Calculated properties

NaLiCuP (Pmn2₁, #31)
functional: r²SCAN
calculated density: 2.66 g/cm3
energy relative to competing phases: 116 meV per atom
cohesive energy: 2.93 eV per atom

LiMg₂AlTeSe₃ (R-3m, #166)
functional: r2SCAN+rVV10
incompressibility: 40 GPa

K2V2Mo2SiO12 (P212121)
functional: r2SCAN+rVV10
incompressibility: 47 GPa

BaYHO₂ (P3₂21, #154)
functional: r²SCAN
optical dielectric constant calculated with r2SCAN: 4.01

ScH2I (P21/c)
functional: r²SCAN
formation energy: -0.9 eV per atom

lithium pentafluorooxotellurate(VI) (P1, #1)
functional: r2SCAN+rVV10
self-trapping energy of the hole polaron: 1.42 eV
self-trapped hole level depth: 2.93 eV

TiTcSi (P-62m, #189)
functional: LDA
formation energy: -0.9 eV per atom

C15 HfCr₂
functional: r²SCAN
volume: 16 Å³ per atom

double perovskite Sr₂DySbO₆
functional: r²SCAN
volume: 14 Å³ per atom

Zr2W3Re (R-3m), (11-23) surface
functional: LDA
workfunction: 4.3 eV

AgIn₅Se₈ (Pmma, #51)
functional: r2SCAN+rVV10
formation energy: -0.6 eV per atom

Al₅As₃S₃ (Pna2₁, #33)
functional: r2SCAN+rVV10
volume: 23 Å³ per atom

Sr2HfGeO6 (I4/m)
functional: G0W0 with spin-orbit coupling
theoretical Eg: 7.1 eV

SrSnSe₂ (P4/nmm, #129)
functional: optB86b-vdW
formation energy: -1.3 eV per atom

Li3NbO4 (C2/m)
functional: HSE06
theoretical Eg: 5.4 eV

Ca₃Ge₄ (Immm, #71)
functional: r²SCAN
volume: 24 Å³ per atom

MnAuHg (P4/nmm, #129)
functional: r²SCAN
formation energy: -0.1 eV per atom

Hg₂CdZnS₄ (P2, #3)
functional: r²SCAN
volume: 24 Å³ per atom

Bi2MgCdZnI12 (P312)
functional: r²SCAN
calculated density: 5.17 g/cm3
energy relative to competing phases: 34 meV per atom
cohesive energy: 2.09 eV per atom

thallium pyrovanadate (P-3m1, #164)
functional: HSE06
theoretical Eg: 3.3 eV

Sc₂Hf₂C₃Cl₂ (P-3m1, #164)
functional: r²SCAN
net magnetization: 0.0 μ_B/atom

Gd₂HfO₅ (Pnma, #62)
functional: r²SCAN
formation energy: -3.7 eV per atom

KTmZrSe₄ (P-1, #2)
functional: r2SCAN+rVV10
formation energy E_f of the most favorable swap defect between two different elements: 0.09 eV

KBaMg₃As₃ (P4/nmm, #129)
functional: HSE06
theoretical Eg: 1.4 eV